Simulation summary

Experimentally, OsO4 (C2/c) has a formation enthalpy of -394.1 kJ/mol (yellow, 298 K). PET-OMat (a learned potential that was trained on PBE), at its own relaxed structure and not DFT's predicts that OsO4 [C2/c] has a formation enthalpy of -0.97 eV atom⁻¹.